1. bare Cu(111), reaction Ru(tmm)(CO)3 → Ru(tmm)(CO)2* + CO* (Ru(tmm)(CO)3 = tricarbonyl(trimethylenemethane)ruthenium) at a full inhibitor layer of 1,3-dimethylimidazol-2-ylidene (bound by IMe → C5H7N2* + ½ H2; 3.4 per nm²), 1.48 nm² cell, gas at 10 Pa: transition-state theory on rev-vdW-DF2//r2SCAN+rVV10 (remark: not checked against measurements; an unconfirmed saddle; with estimated vibrations) log10 of the first-order rate constant for reaction of the adsorbed species, in s⁻¹, at 250 °C -3.6, lg(k_rev/s⁻¹), T = 250 °C -1.4, log10 of the reactive sticking coefficient at 250 °C -18.7